formula; symmetry; system; theory; remark; result
CuZrSi2; P4/nmm; As_Si center (4-fold site), biaxially strained by -1% in the ordered crystal's own (001) plane, 1 out of 16; DFT (LDA); -; near-Fermi-level density of states (DOS, window half-width ≈ 0.4 eV) 0.300 states/eV per atom
WNbS4; -; Ta_Nb center in a sheet, 1 of 6 replaced; DFT-PBE; doubtful: it includes the strain energy of another functional's geometry; substitution energy 0.08 eV